According to TM, hexagonal AuSrAs (space group P-6m2) ((0001) plane strained biaxially by +1.2%) has a near-Fermi-level density of states (DOS, window half-width ≈ 0.2 eV) of 0.220 states/eV per atom, a ⟨v$_F$⟩ of 3.841 10⁵ m/s, a strain energy of 3.964 meV per atom and a mean in-plane normal stress in the tension-positive convention of 2.169 GPa. At the MS1 level, rhombohedral CuSiO$_3$ (space group R-3) shows a near-Fermi-level density of states (DOS, window half-width ≈ 0.2 eV) of 0.554 states/eV per atom, a spin polarization near the Fermi level of -100 % and a maximum local spin moment of 0.693 Bohr magnetons. According to PBEsol, cubic CuMg$_2$ (space group Fm-3m) has a near-Fermi-level density of states (DOS, window half-width ≈ 0.2 eV) of 0.457 states/eV per atom, a ⟨v$_F$⟩ of 9.719 10⁵ m/s and a relative energy vs. the P-3m1 polymorph of -25.98 meV per atom. According to r²SCAN+D4, C2CuN2Se2 (space group C2/m) (at 0.5 GPa) (remark: doubtful) has a near-Fermi-level density of states (DOS, window half-width ≈ 0.2 eV) of 0.240 states/eV per atom and a maximum local spin moment of 0.221 Bohr magnetons. According to PBEsol+SOC, tetragonal Pd$_2$GdSi$_2$ (space group I4/mmm) (uniaxial [001] strain of -3%) has a near-Fermi-level density of states (DOS, window half-width ≈ 0.2 eV) of 0.496 states/eV per atom, a maximum local spin moment of 6.761 Bohr magnetons and a maximum absolute local orbital moment of 0.044 Bohr magnetons. According to LAK, trigonal CuNi$_2$Ti$_3$ (space group P-3m1) has a near-Fermi-level density of states (DOS, window half-width ≈ 0.2 eV) of 1.100 states/eV per atom. At the WC level, Ba2Ag4Sn3P (space group P-4m2) shows a near-Fermi-level density of states (DOS, window half-width ≈ 0.2 eV) of 0.420 states/eV per atom. At the PBEsol level, monoclinic IrTa$_9$ (space group C2/m) shows a near-Fermi-level density of states (DOS, window half-width ≈ 0.2 eV) of 0.909 states/eV per atom. According to MS1, trigonal MoNb$_3$N$_2$ (space group P3m1) has a near-Fermi-level density of states (DOS, window half-width ≈ 0.2 eV) of 0.492 states/eV per atom. At the PBEsol level, tetragonal Fe$_3$WTi$_2$ (space group P4/mmm) shows a near-Fermi-level density of states (DOS, window half-width ≈ 0.2 eV) of 0.649 states/eV per atom, a spin polarization near the Fermi level of 47.22 %, a polycrystalline shear modulus in the Voigt-Reuss-Hill approximation of 86.26 GPa, a Hill-averaged Young's modulus of 228.4 GPa, an elastic stiffness constant C$_{11}$ of 328.0 GPa and an elastic stiffness constant C$_{12}$ of 115.2 GPa. At the HISS level, AuIn2 (space group Fm-3m) (-1.5% uniaxial strain along [111]) shows a near-Fermi-level density of states (DOS, window half-width ≈ 0.2 eV) of 0.292 states/eV per atom and a ⟨v$_F$⟩ of 14.03 10⁵ m/s. At the LDA level, tetragonal Co$_3$Ir$_4$V (space group I4/mmm) shows a near-Fermi-level density of states (DOS, window half-width ≈ 0.2 eV) of 1.194 states/eV per atom, a spin polarization near the Fermi level of -2.00 % and a maximum local spin moment of 1.091 Bohr magnetons. According to BLYP, tetragonal GaSrBa$_2$O (space group P4/mmm) has a near-Fermi-level density of states (DOS, window half-width ≈ 0.2 eV) of 0.743 states/eV per atom. At the r2SCAN level, orthorhombic Al$_4$Ni$_3$Co (space group Pmmm) (+2% biaxial strain in (100), no Poisson relaxation) shows a near-Fermi-level density of states (DOS, window half-width ≈ 0.2 eV) of 0.457 states/eV per atom, a strain energy of 10.51 meV per atom and a mean in-plane normal stress in the tension-positive convention of 7.261 GPa. At the rSCAN level, alpha-Ti (space group P6$_3$/mmc) (sheared by +4.5% between the [0001] and [11-20] axes) (remark: doubtful: the average over energy may be far from the value at the Fermi level itself, and can even change the other way) shows a near-Fermi-level density of states (DOS, window half-width ≈ 0.2 eV) of 0.982 states/eV per atom. At the r2SCAN level, tetragonal GaNi$_5$P (space group P4/mmm) shows a near-Fermi-level density of states (DOS, window half-width ≈ 0.2 eV) of 0.174 states/eV per atom, a polycrystalline shear modulus in the Voigt-Reuss-Hill approximation of 99.72 GPa, a Hill-averaged Young's modulus of 257.8 GPa, an elastic stiffness constant C$_{11}$ of 314.4 GPa, an elastic stiffness constant C$_{12}$ of 159.1 GPa and an elastic stiffness constant C$_{13}$ of 149.7 GPa.